According to transition-state theory on r2SCAN+rVV10, tetrakis(dimethylamido)hafnium adsorbed on a full inhibitor layer of bis(dimethylamino)dimethylsilane (bound by SiMe2(NMe2)2 → SiC4H12N* + C2H6N*; 1.3 per nm²) on clean c-TaN(100), distorted (surface cell area 1.54 nm², p = 10 Pa) (remark: not checked against measurements; its electronic state is in doubt; the ideal slab's distortion is peculiar to this cell; with estimated vibrations) has a log10(equilibrium coverage) of the molecularly adsorbed species at 250 °C, as a fraction of sites and with reactions neglected of -7.7.
At the rev-vdW-DF2//r2SCAN+rVV10 level, HfCl4 adsorbed on a full inhibitor layer of phenylphosphonic acid (bound by PhPO3H2 → PC6H6O3* + ½ H2; 4.7 per nm²), less one molecule per cell, on bare copper(111) (in-plane cell area 1.48 nm²) (remark: not checked against measurements; it binds more strongly between the inhibitors) shows a molecular E_ads, negative for exothermic adsorption of -0.49 eV.
At the r2SCAN+rVV10 level, the reaction Mo(MeCp)(CO)(NO)* + H2 → MoH(MeCp)(CO)(NO)* + H* (with that H on an atom that held the fragment, with further changes of bonds) on amorphous MoO3 with 4.1 OH per nm² (a model of molybdenum's native oxide), carrying the product of Mo(MeCp)(CO)2(NO) → Mo(MeCp)(CO)(NO)* + CO (in-plane cell area 1.46 nm²) (remark: one patch of a glass that a learned potential made; other bonds change too; the precursor's own reaction is doubtful) shows a newly formed H-O bond length in the product of 1.00 Å and a newly formed Mo-H bond length in the product of 1.87 Å.
At the optB88-vdW//r2SCAN+rVV10 level, the reaction C6H15OSi* + H2O → C6H16OSi + OH* at a full inhibitor layer of butyl(dimethylamino)dimethylsilane (bound by SiMe2(nBu)(NMe2) + H* → SiC6H15* + C2H7N; 2.5 per nm²) on amorphous HfO2 with 6.7 OH per nm² (1.19 nm² cell) (remark: r2SCAN+rVV10 missed its lab check on layers' densities and losses; crowded by its periodic images; one patch of a glass that a learned potential made) shows an E_a from the adsorbed state of 0.65 eV and an energy of the transition state with respect to the separated reactants of -0.33 eV.
According to transition-state theory on optB88-vdW//r2SCAN+rVV10, the reaction Mo(CO)6 → Mo(CO)5* + CO* at a full inhibitor layer of aniline (bound by aniline → C6H6N* + ½ H2; 2.7 per nm²) on bare tungsten(110) (surface cell area 1.48 nm², p = 10 Pa) (remark: not checked against measurements; from a constrained structure, not a true saddle; the top may be a constrained point on the way into the layer; with estimated vibrations) has an Arrhenius activation energy of the reaction from the adsorbed state at 250 °C of 0.49 eV, a log k (base 10, k in s⁻¹) for the surface reaction from the adsorbed state at 250 °C of 5.3, a log10 of the reverse rate constant in s⁻¹ at 250 °C of -3.8 and a log10 of the reactive sticking probability at 250 °C of -5.4.
At the rev-vdW-DF2//r2SCAN+rVV10 level, the reaction Si-H* + GeCl4 → Si-GeCl3* + HCl on Si(110):H with one Si–H bond per top-layer atom (in-plane cell area 1.25 nm²) (remark: not checked against measurements) shows an energy change of reaction from isolated reactants to adsorbed products of -0.29 eV, a ΔE_rxn (separated reactants → separated products) of -0.05 eV and a product desorption energy of 0.24 eV.
According to optB88-vdW//r2SCAN+rVV10, the reaction MoO2Cl2 → MoOCl2* + O* on bare NiSi(010) slab cut from the Pnma cell with b as its shortest edge (in-plane cell area 1.13 nm²) (remark: r2SCAN+rVV10 missed its lab check on barriers; other bonds change too; the slab has a lower form) has an energy of the transition state with respect to the separated reactants of -1.53 eV.
At the transition-state theory on r2SCAN+rVV10 level, the reaction [C2H5S]* + Ru(tmm)(CO)3 → [C2H5S]Ru(tmm)(CO)2* + CO (Ru(tmm)(CO)3 = tricarbonyl(trimethylenemethane)ruthenium) at a full inhibitor layer of diethyl disulfide (bound by Et2S2 → 2 C2H5S*; 2.8 per nm²), less one molecule per cell, on clean TiN (100) facet (surface cell area 1.78 nm², p = 10 Pa) (remark: not checked against measurements; a higher saddle may lie on the way; from a constrained structure, not a true saddle; other bonds change too; with estimated vibrations) shows a log₁₀ of the net reaction rate per surface site (s⁻¹) at 150 °C, side reactions ignored of -21.8, a log₁₀ of the net reaction rate per surface site (s⁻¹) at 250 °C, side reactions ignored of -17.8 and a log₁₀ of the net reaction rate per surface site (s⁻¹) at 350 °C, side reactions ignored of -15.0.
According to transition-state theory on rev-vdW-DF2//r2SCAN+rVV10, the reaction Hf(MeCp)2Me2 → C14H19Hf* + H* (by C-H scission; Hf(MeCp)2Me2 = dimethylbis(methylcyclopentadienyl)hafnium) on bare ruthenium(0001) (surface cell area 1.57 nm², p = 10 Pa) (remark: this method missed its lab check on sticking probabilities; a higher saddle may lie on the way; a lower path may exist; the adsorbed molecule has a nearly broken bond; with estimated vibrations) has an Arrhenius activation energy of the reaction from the adsorbed state at 250 °C of 0.19 eV and a log k (base 10, k in s⁻¹) for the surface reaction from the adsorbed state at 250 °C of 10.7.
According to r2SCAN+rVV10, the reaction MoCl5 → MoCl4* + Cl* at a full inhibitor layer of butyltrihydroxysilane (bound by Si(nBu)(OH)3 → SiC4H11O3* + ½ H2; 5.2 per nm²), less one molecule per cell, on bare Mo(110) (1.54 nm² cell) (remark: not checked against measurements; the reference layer relaxed to a lower form; the top is only an upper limit; the top may be a constrained point on the way into the layer) has an energy of the transition state with respect to the separated reactants of -0.87 eV.
At the rev-vdW-DF2//r2SCAN+rVV10 level, the reaction O-[C6H12BO2]* + MoCl5 → O-MoCl4* + [C6H12BO2]Cl at a full inhibitor layer of pinacolborane (bound by HBpin + H* → BC6H12O2* + H2; 2.7 per nm²), less one molecule per cell, on amorphous Al2O3 with 7.2 OH per nm² (1.11 nm² cell) (remark: not checked against measurements; one patch of a glass that a learned potential made; the slab has a lower form) shows an energy change of reaction from isolated reactants to adsorbed products of -0.46 eV and a ΔE_rxn (separated reactants → separated products) of -0.06 eV.
According to transition-state theory on optB88-vdW//r2SCAN+rVV10, the reaction Ru(tmm)(CO)3 → Ru(tmm)(CO)2* + CO (Ru(tmm)(CO)3 = tricarbonyl(trimethylenemethane)ruthenium) at a full inhibitor layer of butylphosphonic acid (bound by BuPO3H2 → PC4H10O3* + H*; 2.8 per nm²), less one molecule per cell, on wurtzite CoO(0001) with 5.7 bridging OH per nm² (a model of native cobalt oxide) (surface cell area 1.40 nm², p = 10 Pa) (remark: not checked against measurements; a product has no bond to the surface, and might desorb; an unconfirmed saddle; the separated products may be too high; this method nearly closes the oxide's gap; with estimated vibrations) has a log₁₀ of the net reaction rate per surface site (s⁻¹) at 150 °C, side reactions ignored of -9.4, a log₁₀ of the net reaction rate per surface site (s⁻¹) at 250 °C, side reactions ignored of -7.6 and a log₁₀ of the net reaction rate per surface site (s⁻¹) at 350 °C, side reactions ignored of -6.4.
At the r2SCAN+rVV10 level, the reaction C4H12NSi* + H2 → C4H13NSi + H* at a full inhibitor layer of bis(dimethylamino)dimethylsilane (bound by SiMe2(NMe2)2 + H* → SiC4H12N* + C2H7N; 1.9 per nm²) on native-oxide model for ruthenium consisting of a disordered RuO2 layer on Ru(0001) with 3.8 OH per square nanometre (in-plane cell area 1.57 nm²) (remark: this method missed its lab check on layers' densities and losses; one patch of a glass that a learned potential made; the reference surface relaxed to a lower form) shows an E_a from the adsorbed state of 2.01 eV, an energy of the transition state with respect to the separated reactants of 1.96 eV, an energy change of reaction from isolated reactants to adsorbed products of 0.52 eV, a ΔE_rxn (separated reactants → separated products) of 2.53 eV, an overall reaction energy, separated reactants to separated products (annealed surface) of 2.32 eV and a product desorption energy of 2.01 eV.
At the transition-state theory on rev-vdW-DF2//r2SCAN+rVV10 level, the reaction O-H* + RuCp2 → O-Ru(C5H5)* + CpH (RuCp2 = bis(cyclopentadienyl)ruthenium) on hydroxylated wurtzite ZnO(0001) (5.6 bridging OH/nm²) (surface cell area 1.08 nm², p = 10 Pa) (remark: not checked against measurements; the polar slab has an unscreened field) shows an Arrhenius-form activation energy for release of the gaseous product from the surface at 250 °C of 0.65 eV and a common logarithm of k_des in s⁻¹ for the volatile product at 250 °C of 12.0.
According to transition-state theory on HSE06-D3(BJ)//r2SCAN+rVV10, the reaction Co(C5H5)* + H2 → CoH* + CpH on amorphous Si3N4 with 4.3 NH2 and 4.3 NH per nm², carrying the product of N-H* + CoCp2 → N-Co(C5H5)* + CpH (surface cell area 1.16 nm², p = 10 Pa) (remark: not checked against measurements; a bond of the adsorbed molecule is much longer than in the gas; includes a rearrangement of the surface; its edge-sharing tetrahedra may be unusually reactive; one patch of a glass that a learned potential made; the precursor's own reaction is doubtful; the reference surface relaxed to a lower form; the slab has a lower form) has a log₁₀ of the net reaction rate per surface site (s⁻¹) at 150 °C, side reactions ignored of -8.1, a log₁₀ of the net reaction rate per surface site (s⁻¹) at 250 °C, side reactions ignored of -5.2, a log₁₀ of the net reaction rate per surface site (s⁻¹) at 350 °C, side reactions ignored of -3.3 and a log₁₀ of the net reaction rate per surface site (s⁻¹) at 450 °C, side reactions ignored of -2.1.
According to HSE06-D3(BJ)//r2SCAN+rVV10, the reaction Co(C5H5)* + H2 → CoH* + CpH on product state of O-H* + CoCp2 → O-Co(C5H5)* + CpH on a-SiO2 at 4.1 OH nm⁻² (in-plane cell area 1.45 nm²) (remark: not checked against measurements; one patch of a glass that a learned potential made; the precursor's own reaction is doubtful; the slab has a lower form) has an energy change of reaction from isolated reactants to adsorbed products of 0.61 eV, a ΔE_rxn (separated reactants → separated products) of 1.88 eV and a product desorption energy of 1.27 eV.
At the optB88-vdW//r2SCAN+rVV10 level, the reaction Zr(NMe2)4 → Zr(NMe2)4* (between the inhibitors; Zr(NMe2)4 = tetrakis(dimethylamido)zirconium) at a full inhibitor layer of butanethiol (bound by BuSH + OH* → C4H9S* + H2O; 3.0 per nm²), less one molecule per cell, on hydroxylated m-ZrO2(-111) with 4.5 bridging OH/nm² (in-plane cell area 1.33 nm²) (remark: not checked against measurements; a lower path may exist; the top may be a constrained point on the way into the layer) shows an energy of the transition state with respect to the separated reactants of -0.99 eV and an E_a from the adsorbed state of 0.63 eV.
According to transition-state theory on optB88-vdW//r2SCAN+rVV10, MoO2Cl2 adsorbed on a full inhibitor layer of butylphosphonic acid (bound by BuPO3H2 + OH* → PC4H10O3* + H2O; 1.4 per nm²) on a-WO3 with 4.1 OH/nm² (W native oxide model) (surface cell area 1.46 nm², p = 10 Pa) (remark: not checked against measurements; one patch of a glass that a learned potential made; with estimated vibrations) has a log10(equilibrium coverage) of the molecularly adsorbed species at 400 °C, as a fraction of sites and with reactions neglected of -8.5.
At the optB88-vdW//r2SCAN+rVV10 level, the reaction O-H* + HfCl4 → O-HfCl3* + HCl at a full inhibitor layer of aniline (bound by aniline + OH* → C6H6N* + H2O; 3.3 per nm²) on hydroxylated (0001) surface of hexagonal La2O3 with 10.0 OH groups per nm² (in-plane cell area 1.20 nm²) (remark: not checked against measurements; the slab has a lower form; the surface has many forms, and lower ones may exist) shows a ΔE_rxn (separated reactants → separated products) of 0.72 eV.